Calculated properties

magnesium at a coherent Σ3 (111)[1$\bar{1}$0] twin boundary in face-centered cubic copper (Cu-site substitution, solute areal density 3.01 nm⁻²) was studied in PBEsol + Landauer transport (remark: the same calculation in r2SCAN missed its lab check on pure metals' clean boundaries; the solute hardly binds there; the solute's site lies off the boundary plane; may not be converged), where its specific resistance added to the clean boundary's equals 0.0159 fΩ m², its specific resistance equals 0.0426 fΩ m², its mean electron reflection probability equals 4.53 % and its Landauer conductance per area equals 1.064 ×10¹⁵ S/m².
gaseous RuH2(PF3)3 (name: dihydridotris(trifluorophosphine)ruthenium) was studied in G0W0@ωB97X-D3(BJ)//ωB97X-D3(BJ) (remark: not checked against measurements), where its binding energy of occupied level 1 (counted from the highest, with levels of like energy grouped) equals 9.8 eV, its binding energy of occupied level 2 (counted from the highest, with levels of like energy grouped) equals 10.4 eV, its binding energy of occupied level 3 (counted from the highest, with levels of like energy grouped) equals 11.0 eV, its binding energy of occupied level 4 (counted from the highest, with levels of like energy grouped) equals 12.6 eV, its binding energy of occupied level 5 (counted from the highest, with levels of like energy grouped) equals 12.6 eV and its binding energy of occupied level 6 (counted from the highest, with levels of like energy grouped) equals 13.9 eV.
Within ωB97M-V//ωB97X-D3(BJ), gaseous BMe3(SMe2) (name: (dimethyl sulfide)trimethylboron) is found to have a S 3p share of the orbital emptied by vertical ionization of 55 %, a C 2p share of the orbital emptied by vertical ionization of 23 %, a H 1s share of the orbital emptied by vertical ionization of 13 %, a B 2p share of the orbital emptied by vertical ionization of 6 % and a root-mean-square radius of the orbital emptied by vertical ionization of 2.0 Å.
Within optB88-vdW//rev-vdW-DF2, BH$_{3}$(ads) on Mo(110) precovered with cyclopentadienyl (Cp) groups at 2.3 per nm² (surface cell area 1.75 nm²) (remark: the same calculation in rev-vdW-DF2 missed its lab check on clean surfaces; the clean surface's cell may differ in width) is found to have a change in adsorption energy from the clean surface (positive if weaker) of -0.22 eV.
Within PBEsol, the band of the antisymmetric Si-O stretch of O bonded to two Si (one mode per cell) at the reacting site before the step O-SiMe3* + ZrCl4 → O-ZrCl3* + SiMe3Cl (earlier: SiMe3(NMe2) binds at O-H and loses NMe2 as HNMe2) on α-cristobalite SiO2(101) with 4.9 single silanols per nm² (1.6 nm² cell) (remark: such values missed their lab check in r2SCAN+rVV10) is found to have a harmonic wavenumber of 1056 cm-1.
A Re substitutional on As (ReAs) in alpha-As$_{2}$Se$_{3}$ (site 4e (3 × Se, mean bond length 2.43 Å)) was studied in HSE06 (remark: a lower state may be missing), where its emission width at 300 K (hole capture at charge -1) equals 0.33 eV.
Within DD-r2SCAN, P on Ge's site next to P on Ge's site in diamond-cubic Ge [Fd-3m] (net spin 1 μB at charge +1 and 0 μB at charge 0) (remark: the pair isn't bound at some charges; from an extrapolated curve; such barriers missed their lab check, and real ones can be far lower) is found to have a classical capture barrier from the configuration-coordinate curves (electron capture at charge +1) of 0.10 eV.
Within r2SCAN, B-site Er in Al7BN8 [Cm] (alloy with ordered site occupancies) is found to have a unpaired electrons outside 4f shells (charge +1) of 1 and a unpaired electrons outside 4f shells (charge 0) of 0.0.
Within transition-state theory on r2SCAN+rVV10, the reaction O-H* + Sn(hmds)2 → O-Sn(hmds)* + SiMe3(NHSiMe3) (first ligand exchange; hmds = bis(trimethylsilyl)amido) on hydroxylated rutile SnO2(110), with 4.7 terminal OH and 4.7 bridging OH per nm² (1.29 nm² cell) (remark: this method missed its lab check on barriers; crowded by its periodic images; other bonds change too; sensitive to the slab's thickness) is found to have a log10 of the rate constant of crossing the barrier in s⁻¹ (from the adsorbed state, 100 °C) of 8.9, a log10 of the rate constant of crossing the barrier in s⁻¹ (from the adsorbed state, 200 °C) of 9.7, a log10 of the rate constant of crossing the barrier in s⁻¹ (from the adsorbed state, 300 °C) of 10.1 and a log10 of the rate constant of crossing the barrier in s⁻¹ (from the adsorbed state, 400 °C) of 10.5.
Within RPBE//rev-vdW-DF2, H$_{2}$O* → OH* + H* on acac-precovered Ir(211) (1.6 acac/nm²) (1.82 nm² cell, acac: acetylacetonate) (remark: the layer has a lower arrangement that the search missed; counts from the reactant's rearranged layer; the top may be too high, as its layer is in a higher form than the reactant's; the search may have missed a lower arrangement of the layer) is found to have a reverse activation barrier from the separately adsorbed products of 1.55 eV.
An Er-on-In substitution in bixbyite In₂O₃ (C2-symmetric In site, charge +2) was studied in HSE06, where its on-site force constant of Er (softest direction) equals 16.3 eV/Å², its on-site force constant of Er (intermediate direction) equals 21.4 eV/Å² and its on-site force constant of Er (stiffest direction) equals 26.3 eV/Å².
Within RPBE//rev-vdW-DF2, SiCl3N(CH3)2 adsorbed on Ni/Si-terminated NiSi(010) (axes b < a < c) (remark: the same calculation in rev-vdW-DF2 missed its lab check) is found to have an adsorption energy (negative if bound) of 0.48 eV and a formation energy (against CH4(g), NH3(g), SiH4(g), HCl(g) and H2(g)) of 0.29 eV.